The (100) surface plane of ordered CrP<sub>0.5</sub>As<sub>0.5</sub> (Pmn2<sub>1</sub>) (9.3-Å-thick slab) was studied in DFT (PBEsol) (remark: doubtful), where its mean nearest-neighbor separation equals 2.286 angstrom, its film thickness measured between the outermost atomic centers equals 8.050 angstrom and its smallest interatomic separation equals 2.185 angstrom.